revTPSS predicts that hexagonal HfMoP (No. 189) has a volume of 15.4 Å³ per atom.
PET-OMAD-S (machine-learned potential) predicts that orthorhombic InGaPBi (No. 17) has a volume of 28.1 Å³ per atom.